Calculated properties

| compound | space group | system | method | remark | highest optical phonon frequency at Γ [cm-1] |
|---|---|---|---|---|---|
| tetragonal Mg2CaNSb | No. 123 | - | PET-OMAD-S (machine-learned potential) | without LO-TO splitting | 422 |
| trigonal WMnBaO6 | No. 149 | +2% uniaxial strain along [11-20] | CHGNet 0.3.0 (machine-learned potential) | without LO-TO splitting | 704 |